According to r2SCAN+rVV10, the reaction O-H* + NiCp2 → O-Ni(C5H5)* + CpH (NiCp2 = bis(cyclopentadienyl)nickel) at a full inhibitor layer of (dimethylamino)trimethylsilane (bound by SiMe3(NMe2) + H* → SiC3H9* + C2H7N; 2.8 per nm²) on amorphous SiO2 with 4.1 OH per nm² (1.45 nm² cell) (remark: one patch of a glass that a learned potential made; the slab has a lower form) has an atoms-in-molecules (AIM) charge of the reacting O atom at the transition state of -1.46 e, an atoms-in-molecules (AIM) charge of the reacting H atom at the transition state of 0.46 e, an atoms-in-molecules (AIM) charge of the reacting Ni atom at the transition state of 0.93 e and an atoms-in-molecules (AIM) charge of the reacting C atom at the transition state of -0.20 e.
According to transition-state theory on optB88-vdW//r2SCAN+rVV10, tricarbonyl(trimethylenemethane)ruthenium adsorbed on a full inhibitor layer of FC6H4NH2 (bound by FC6H4NH2 → C6H5NF* + ½ H2; 2.5 per nm²) on clean Ru(0001) surface (1.57 nm² periodic slab model) (remark: not checked against measurements; with estimated vibrations) has an Arrhenius parameter E$_a$ of molecular desorption at 250 °C of 0.68 eV, a log10 of the rate constant for non-dissociative desorption in s⁻¹ at 150 °C of 9.4, a log10 of the rate constant for non-dissociative desorption in s⁻¹ at 250 °C of 11.0 and a log10 of the rate constant for non-dissociative desorption in s⁻¹ at 350 °C of 12.0.
According to r2SCAN+rVV10, an inhibitor layer of isopropanol (bound by iPrOH → C3H7O* + ½ H2) on clean Cu(111) surface (A = 1.48 nm², θ = 0.7 molecules nm⁻²) has a fraction of surface area covered by the molecules' vdW spheres of 0.16, a largest opening diameter of 9.2 Å and an average elevation of the molecules' outermost atoms above the surface of 4.3 Å.
According to r2SCAN+rVV10, an inhibitor layer of 2,2,6,6-tetramethyl-3,5-heptanedione (enol) (bound by Hthd → C11H19O2* + ½ H2) on bare TiN(100) (1.78 nm² cell) (remark: this method missed its lab check on layers' densities and losses) has a stepwise reaction energy per added molecule for a coverage increase from 0 to 0.6 molecules/nm² of -2.57 eV.
According to transition-state theory on HSE06-D3(BJ)//r2SCAN+rVV10, MoCl5 adsorbed on a full inhibitor layer of (dimethylamino)trimethylsilane (bound by SiMe3(NMe2) + F* → C2H6N* + SiC3H9F; 2.5 per nm²) on amorphous HfO2 with 6.7 F per nm² (1.19 nm² cell, gas at 10 Pa) (remark: not checked against measurements; one patch of a glass that a learned potential made; the slab has a lower form; with estimated vibrations) has a log10 of the equilibrium site occupancy (fraction of sites) by the intact molecule at 400 °C, neglecting reactions of -4.4.
According to transition-state theory on r2SCAN+rVV10, the reaction HfCl4 → HfCl3* + Cl* at a full inhibitor layer of acetone (bound by acetone → C3H5O* + ½ H2; 4.7 per nm²) on clean W(110) surface (1.48 nm² slab cell, gas phase at 10 Pa) (remark: not checked against measurements; from a constrained structure, not a true saddle; the top may be a constrained point on the way into the layer; with estimated vibrations) has a log10 of the first-order pre-exponential factor for reaction of the adsorbed species in s⁻¹ at 250 °C of 12.1 and a common logarithm of the forward reaction rate coefficient (per second, from the adsorbed state) at 250 °C of 9.5.